First-principles data

Hf-substituted perovskite SrTiO3 (1 Hf on Ti sites per 4 formula units), (001) film, +2% epitaxial strain, P1 structure by DFT-LDA (remark: not checked against measurements; for one orientation of the dopants) → strain energy with respect to the stress-free structure 50.9 meV per formula unit, average biaxial stress (+ tensile, − compressive) 5.0 GPa